We ran PET-OMat-S (machine-learned potential) on In7AlAs3Sb5 in P3m1 and found that its bulk modulus B$_{0}$ is 42 GPa.
When wurtzite indium monoantimonide is calculated with DFT-PBE, the bulk modulus B$_{0}$ is 36 GPa. In the lab, InSb (zincblende, F-43m) shows a bulk modulus of 47.4 GPa.
When TaHf$_{5}$C$_{4}$Si$_{2}$ in P$\bar{3}$m1 is calculated with PET-OMat-S (machine-learned potential), the bulk modulus B$_{0}$ is 189 GPa.
When C$_{5}$Si$_{7}$ in P3m1 is calculated with MACE-MPA-0 (machine-learned potential), the bulk modulus B$_{0}$ is 138 GPa.